First-principles data

TmCo2Ge2 [I4/mmm] was studied in GGA-PBEsol, where its volume equals 15.2 Å3/atom. Within MS0, NbW [P4/nmm] is found to have a volume of 16.6 Å3/atom. Sc6GeSe2S3 [C2/m] was studied in GGA-PBEsol, where its volume equals 18.4 Å3/atom. Within GGA-PBEsol, Cr2Pd2AgAu3 [Fmmm] is found to have a volume of 15.6 Å3/atom. Within SevenNet-0 (machine-learned potential), ordered Al0.75In1.25O3 [Imm2] is found to have a volume of 12.1 Å3/atom. Within SevenNet-0 (machine-learned potential), ordered CaY2Al0.5Ga0.5O [I4/mmm] is found to have a volume of 21.2 Å3/atom. Within GGA-PBEsol, Pd2AuAg2In2 [C2/m] is found to have a volume of 17.3 Å3/atom. Ti4Ru [P-1] was studied in GGA-PBEsol, where its volume equals 15.5 Å3/atom.